[r²SCAN] TlIrS2 (P63/mmc, no. 194): B_0 = 77 GPa
[PET-OMat-S (machine-learned potential)] YCuSi (P4/nmm): B_0 = 89 GPa
[PET-OMat-S (machine-learned potential)] ScIrCoGe (F-43m): B_0 = 166 GPa
[rVV10] Al3GaGe4Se4 (R-3m, no. 166): B_0 = 36 GPa
[GGA-PBEsol] MoC (F-43m, no. 216): B_0 = 252 GPa
[r²SCAN] PdAu5Zn4 (Cmmm, no. 65), constrained to the PdAu5Cu4 lattice: B_0 = 189 GPa
[GGA-PBEsol] Sc5Si4 (C2/m, no. 12): B_0 = 99 GPa
[SevenNet-l3i5 (machine-learned potential)] YIn2As3 (I4/mmm, no. 139): B_0 = 59 GPa